{"formula": "KAg3F4", "sg": "Pm-3n", "xc": "HSE", "calculated least direct gap [eV]": 1.96, "calculated band gap with spin-orbit coupling [eV]": 1.92}